formula	symmetry	case	method	remark	γ<sub>surf</sub> [J m⁻²]
IrRh	Pmmn	(001) surface plane, 10.8 Å slab	HSE06	doubtful: it includes the strain energy of another functional's geometry	2.63